formula  symmetry  system  theory  result
W4Mo3  C2/m  (001) surface, 15.6 Å film  LDA (VWN)  DOS within ~0.2 eV of EF 0.746 states/eV per atom
hafnium zirconium platinum telluride HfZr2PtTe8  P3m1, #156  Sb incorporated on the Te sublattice (site 3 of 8), substitution level 1/32  rVV10  energy of substitution 1.22 eV
hafnium copper silicide Hf2CuSi4  Cmcm, #63  (001)-oriented surface, 3.6 Å thick film  BEEF-vdW  electron work function 4.66 eV
Fe4Co2Pt5Ni5  Amm2  -  vdW-DF2  DOS within ~0.4 eV of EF 0.956 states/eV per atom; spin polarization P close to the Fermi level -50.10 %; maximum spin magnetic moment on a single atom 2.860 Bohr magnetons
lead tin telluride PbSn3Te4  Cmmm, #65  -  SG4  VRH shear modulus G 28.98 GPa; E_VRH 72.33 GPa; Poisson's ratio (Hill) 0.248; vL (polycrystal) 3.481 km/s; vt (polycrystal) 2.015 km/s; ΘD (elastic) 211.5 K
scandium aluminum silicide Sc2AlSi2  P4/mbm, #127  Cd incorporated on the Al sublattice, substitution level 1/6  r²SCAN+SOC  DOS within ~0.4 eV of EF 0.333 states/eV per atom
Mg-Sc-Ni compound MgScNi  -  (001) film, ca. 8 Å thick, in the ordered crystal's own setting  MS-PBEl  electron work function 3.55 eV
orthorhombic lanthanum tantalate  -  Sc incorporated on the Ta sublattice, substitution level 1/4  DD-RSH-CAM  calculated highest occupied to lowest unoccupied eigenvalue gap 3.687 eV; total spin magnetic moment of the cell 2 Bohr magnetons; maximum spin magnetic moment on a single atom 0.872 Bohr magnetons
Sc-Pd-In compound Sc3Pd2In3  P-62m, #189  (10-10)-oriented surface, 19.2 Å thick film  GGA-PBEsol  calculated bandgap 0.00 eV
Ba2CN2Br2  C2/m, #12  (010)-oriented surface, 6.9 Å thick film  GGA-PBEsol  ionization potential 4.53 eV
ordered Cd0.75Hg0.25Se  Pmc21, #26  neutral Hg-on-Cd antisite defect (site 1 of 2), 32-site supercell  HSE06  calculated width of the largest electronic gap close to EF 0.971 eV; calculated highest occupied to lowest unoccupied eigenvalue gap 0.971 eV
Co3Ir3Cu2Al6  Pm  -  GGA-PBEsol  mean atomic volume 13.1 Å³/atom